Crystal; Symmetry; Case; Functional; Remark; Result
amorphous InGaZnO4 of low density (4.75 g/cm³); -; 24 Zn atoms, defect-free, quenched sample 6; HSE06 on r2SCAN geometries; "such values missed their lab check; a learned potential made the glass"; "⁶⁷Zn C_Q magnitude averaged over all sites 28.4 MHz; mean absolute value of C_Q (e²qQ/h) for ⁶⁷Zn in the 4 ZnO3 polyhedra 50.8 MHz; mean absolute value of C_Q (e²qQ/h) for ⁶⁷Zn in the 18 ZnO4 polyhedra 24.3 MHz"
β-Ga2O3; C2/m; Cr on Ga's site, on the Ga site with 6 O neighbours at a mean 2.00 Å, net spin 1 μB at charge +2 and 2 μB at charge +1, in a metastable form at charge +2; r2SCAN meta-GGA; "may be a broken-symmetry spin state; one charge would lose its carrier to a band; from an extrapolated curve; such values missed their lab check"; "relaxation energy in charge state +2, from the equilibrium geometry of charge state +1 0.59 eV; S_HR in charge state +2, from the geometry of charge state +1 12"
stepped Si(001)-2x1:H surface, SB steps, rebonded edge structure; -; "reaction Si3H8(g) + H* → SiH3* + Si2H6(g) (exchange with a surface group; the molecule's Si atom gives one of its own H atoms to the leaving group, and takes the surface's) at a surface Si atom that is rebonded to a step, 4.73 nm² cell"; transition-state theory on HSE06-D3(BJ)//r2SCAN+rVV10; "not checked against measurements; a lower path may exist"; "log10(k/s⁻¹) from the adsorbed state at 800 °C 3.8; log10(k/s⁻¹) from the adsorbed state at 1000 °C 5.2"
Pt adatom on Pt(111); -; -; r2SCAN+rVV10; the program warned about an electronic state; "shortest distance to an Pt atom at the transition state of the lowest-barrier hop 2.49 angstrom; transition-state height above the clean surface's topmost atom, for the lowest-barrier hop 1.88 angstrom; Bader charge at the transition state of the lowest-barrier hop -0.03 e; abs(m_s) of the adatom from Hirshfeld partitioning, saddle point of the lowest-barrier hop 0.00 μB"
AlN(10-10), initially unterminated, after 2.2 N/nm² were exchanged for 3 Br each; -; reaction N(surface) + 3 HBr(g) → 3 Br(surface) + NH3(g), 0.93 nm² cell; rev-vdW-DF2//r2SCAN+rVV10; not checked against measurements; "ΔE_r averaged over coverage from 0 to this value -4.49 eV; mean reaction energy between 1.1 nm⁻² and this coverage -4.24 eV"
bare W(110) slab; -; "reaction Hf(NEtMe)4 → C12H31HfN4* + H* (by C-H scission; Hf(NEtMe)4 = tetrakis(ethylmethylamido)hafnium) at a full inhibitor layer of ethanol (bound by EtOH → C2H5O* + ½ H2; 6.7 per nm²), 1.48 nm² cell, gas at 10 Pa"; transition-state theory on rev-vdW-DF2//r2SCAN+rVV10; "not checked against measurements; an unconfirmed saddle; the inhibitors move aside, over an unknown barrier; with estimated vibrations"; "k_B T² d ln k/dT for the reaction from the adsorbed state at 250 °C 2.48 eV; decadic logarithm of the rate coefficient in s⁻¹ for reaction out of the adsorbed state at 250 °C -14.5; log10(k_rev/s⁻¹) at 250 °C 2.5; log10 of the reaction probability at 250 °C -29.7"
2D heterojunction of monolayer ZrSe2 and polar α-In2Se3-structured monolayer In2S3; -; 1×1 on 1×1 cells, the polar layer strained to fit, the polar layer's dipole away from ZrSe2, which lies on its sixfold side; rev-vdW-DF2; "not checked against measurements; rough, as the gap is nearly or fully closed"; "E_VBM − E_vac (top side) -5.760 eV; CB edge position vs. top vacuum level -5.677 eV"
reaction of H3O⁺(aq) with the SiO2 model cluster SiF3-OSiF3 that hydrolyzes the Si–O bond; -; 3 further explicit waters, etchant at 1 mol/L, associative path; ωB97M-V/C-PCM//B3LYP-D4; "this method missed its lab check; probably too high, as the hydronium must stay beside the bond"; "ΔG_RC relative to isolated reactants (T = 25 °C) 44.2 kJ mol⁻¹; Gibbs free energy at 25 °C of adduct intermediate Int1 referenced to the infinitely separated reactants 73.2 kJ mol⁻¹; ΔG(separated reactants → TS2) at 25 °C (H transfer) 88.3 kJ mol⁻¹; relative Gibbs energy of the adduct INT2 (25 °C, separated reactants as zero) 75.9 kJ mol⁻¹; relative Gibbs energy of TS3 (Si-O scission and H transfer, 25 °C, separated reactants = 0) 89.1 kJ mol⁻¹; ΔG_PC relative to isolated reactants (T = 25 °C) 61.5 kJ mol⁻¹"
a-In–Ga–Zn–O with cation ratio In:Ga:Zn = 2:3:1; -; "O atom (bonded to 2 In, 1 Ga and 1 Zn; 3.82 Å from the defect) at an O vacancy holding one H (charge +1; as H on metal; the missing O was bonded to 1 In and 2 Ga; nearest metals Ga at 1.8 Å, In at 2.2 Å, Ga at 2.9 Å, Ga at 3.4 Å and Ga at 3.6 Å)"; LAK on r2SCAN geometries; "such values missed their lab check; a learned potential made the glass; includes a lasting rearrangement of the glass"; ¹⁷O quadrupole coupling C_Q (eQV_zz/h) 1.58 MHz
planar-constrained hexagonal h-GaN with 16.7% of the cations replaced by La; -; stress-free, one quasi-random Ga40La8N48 cell; r2SCAN+rVV10; -; "average Bader charge of Ga 1.63 e; average Bader charge of La 1.87 e; average Bader charge of N -1.67 e"
pair of neutral N and Ag atoms in vacuum; -; lowest electronic state found; scalar-relativistic r2SCAN; -; "E(HOMO) at a distance of 1.6 Å -5.62 eV; E(HOMO) at a distance of 1.8 Å -5.57 eV; E(HOMO) at a distance of 2 Å -5.50 eV"
orthorhombic (Pca2_1) Hf0.5Zr0.5O2(111) ferroelectric capacitor with Ru(0001) electrodes at zero bias; -; 6 cation planes thick, ordered alloy, hcp Ru strained to fit the film, abrupt single-domain model, polarization counted from cubic fluorite, with La in place of all the outermost cations and 1/2 O removed for each outermost cation at its top interface; PBEsol with a finer k-mesh on r2SCAN+rVV10 geometries; not checked against measurements; ΔE (P_up state minus P_down state) -0.16 J/m2
freestanding (110)-oriented HfO2 thin film 8 cation layers thick, cut from the ferroelectric orthorhombic Pca2_1 phase; -; polar axis c, with 4 H2O taken up on each face per 36 Å² cell; r2SCAN on r2SCAN+rVV10 geometries; "not checked against measurements; some molecules are loosely bound and turn easily; sensitive to the arrangement of H"; unsigned vacuum potential jump ΔV_vac between opposite faces 0.00 eV
sapphire (Al2O3); -; Au interstitial (Au(i)), net spin 1 μB at charge 0 and 0 μB at charge -1; DD-r2SCAN; "one charge is never the lowest (negative U); one vibration describes it poorly; such barriers missed their lab check, and real ones can be far lower"; "classical electron-capture energy barrier from the crossing of the configuration-coordinate curves, initial charge 0 1.76 eV; Marcus barrier for conduction-band electron capture by the 0 charge state 0.50 eV"
reaction H2O* + I* → HI* + OH* on Si-terminated NiSi2(111); -; -; optB88-vdW//rev-vdW-DF2; "the same calculation in rev-vdW-DF2 missed its lab check; a lower minimum lies just before the saddle; no saddle was found on the path; the top lies below the separated reactants or products"; activation energy along the proposed path, from separately adsorbed reactants 0.12 eV
amorphous MoO3 with 4.1 OH per nm² (a model of molybdenum's native oxide); -; butanethiol adsorbed, 1.46 nm² cell; r2SCAN+rVV10; "not checked against measurements; one patch of a glass that a learned potential made"; E_ads of the molecule (negative = bound) -0.90 eV
gas-phase dissociative electron attachment e⁻ + SnEt3Cl → SnEt2Cl⁻ + C2H5; -; -; r2SCAN-D4//ωB97X-D3(BJ); not checked against measurements; 0 K thermochemical threshold energy 0.21 eV
gas-phase dissociative ionization e⁻ + CuCl(NCMe) → CuCl + MeCN⁺ + 2 e⁻; -; NCMe: acetonitrile; r2SCAN-D4//ωB97X-D3(BJ); not checked against measurements; 0 K thermochemical threshold energy 13.77 eV
protonolysis reaction Zn(C2H5)2 + HN(CH3)2 → Zn(N(CH3)2)(C2H5) + C2H6 in the gas phase; -; -; r2SCAN-D4//ωB97X-D3(BJ); -; enthalpy of reaction at 298 K -46.9 kJ mol⁻¹
gas-phase reaction Ir(acac)(C4H6) → Ir(acac) + butadiene; -; C4H6: butadiene, acac: acetylacetonato; r2SCAN-D4//PBE0-D3(BJ); not checked against measurements; bond strength as the dissociation enthalpy at T = 298 K 407.9 kJ mol⁻¹
a-In–Ga–Zn–O with cation ratio In:Ga:Zn = 1:3:2; -; "O atom (bonded to 1 In and 2 Ga; 3.36 Å from the defect) at interstitial H (charge -1; as a hydroxyl; nearest metals Zn at 2.5 Å, In at 2.7 Å, Ga at 2.8 Å, In at 2.8 Å and In at 3.0 Å)"; r2SCAN meta-GGA; "such values missed their lab check; a learned potential made the glass; metals trap two of the electrons, and in HSE06 such forms are almost never as stable as charge +1; includes a lasting rearrangement of the glass"; "¹⁷O quadrupole coupling C_Q (eQV_zz/h) 4.47 MHz; quadrupolar asymmetry 0.27"
the gas-phase dissociation AsO2H → As(O)H + O; -; -; r2SCAN-D4//ωB97X-D3(BJ); not checked against measurements; bond strength (BDE, 0 K) 3.77 eV
(0001) face of 4H-SiC with each surface silicon capped by a single OH group; -; band of the O-H stretch of hydrogen-bonded OH bonded to Si (3 modes per cell) at the reacting site before the step O-H* + SiMe3(NMe2) → O-SiMe3* + HNMe2, 1.0 nm² cell; rev-vdW-DF2; an idealized termination; intensity-weighted average harmonic wavenumber 3497 1/cm
first intermediate along the pathway for aqueous In–Sb cleavage by HBr in InSb modeled as the InCl2(H2O)-SbH2 cluster; -; "3 further explicit waters, etchant at 1 mol/L, its parts already together, a path on which the metal first binds the new group; at this point: with the bond whole and a new group other than water on the metal"; ωB97M-V/SMD//B3LYP-D4; -; "In–Sb(leaving group) Wiberg bond index 0.97; net atomic charge of the indium centre from intrinsic atomic orbitals 0.77 e; partial charge on the leaving antimony from intrinsic atomic orbital analysis 0.16 e; new-bond In–Br Wiberg index 0.72"